anatase TiO$_2$
functional: PBEsol
B$_0$: 190 GPa
lab value: bulk modulus 190 GPa (anatase, 298 K, isothermal)

AgCo$_2$AlTe$_4$ (space group I$\bar{4}$2m)
functional: MACE-MPA-0 (machine-learned potential)
remark: not the ground state
atomic volume: 28 Å³/atom

NbPdSi (space group Pnma), +2% biaxial strain in the (001) plane, other dimensions held
functional: HSE06
D(E) averaged from about 0.4 eV below to about 0.4 eV above E$_F$: 0.425 states/eV per atom
strain energy E$_s$: 16.56 meV atom⁻¹
average in-plane stress (tensile positive): 8.514 GPa

K$_2$TaBr$_6$ (space group Fm$\bar{3}$m), +1.2% uniaxial strain along [110]
functional: PBEsol+SOC
D(E) averaged from about 0.2 eV below to about 0.2 eV above E$_F$: 0.829 states/eV per atom

BaSrCrNbO$_6$ (space group F$\bar{4}$3m), no spin
functional: LDA
remark: doubtful: it includes the strain energy of another functional's geometry
ΔE vs. ferromagnetic start: 669.6 meV per Cr atom

CoSn$_4$ (space group Ccce)
functional: HSE06
formation energy per atom: 0.1 eV/atom

NaLiTlPO4 (space group I-4)
functional: HSE06
formation energy per atom: -2.1 eV/atom

ZnCoC$_4$N$_4$Se$_4$ (space group I$\bar{4}$)
functional: LDA
highest spin moment of any atom: 2.416 μ_B

MgZnLa2Sn2 (space group Immm)
functional: HSE06
theoretical E$_g$: 0.0 eV

C$_{12}$Cl$_8$N$_4$S$_2$ (space group C2/m), at 2 GPa
functional: PET-OMAD-S+D3(BJ) (machine-learned potential)
atomic volume: 14 Å³/atom

HgZn$_3$S$_4$ (space group P3m1)
functional: MN12-SX
theoretical minimum direct band gap: 1.761 eV
hole effective mass (harmonic mean over directions): 0.532 mₑ

cinnabar-type HgSe, on the lattice of HgS
functional: GW (G₀W₀@PBE)
theoretical E$_g$: 1.1 eV
lab value: unstrained HgSe (F-43m): band gap 0.0 eV (zero-gap material)

2H-SiC (space group P6$_3$mc), started as wurtzite
functional: WC
formation energy per atom: -0.3 eV/atom
lab value: SiC (phase not stated): formation enthalpy -67 kJ/mol (298 K)

MoMnAs (space group P4$_2$/mmc)
functional: PBEsol+DMFT
maximum long-time d-shell magnetic moment in the paramagnetic phase: 0.143 μ_B
instantaneous d-shell moment (maximum over sites): 1.889 μ_B
quasiparticle mass enhancement 1/Z: 1.191

ZnSe (space group R3m), +0.5% biaxial strain in the (0001) plane
functional: PBEsol
effective mass of electrons: 0.09 mₑ
lab value: unstrained ZnSe (cubic, F-43m): electron mass 0.16 m_e

Ca$_3$HfTiO$_7$ (space group I4mm)
functional: PBEsol+U
theoretical minimum direct band gap: 2.571 eV